* SrCo4P3 (P4/mmm): PET-OMat-S (machine-learned potential) softest optical mode frequency at q = 0 (negative if unstable) 108.5 cm⁻¹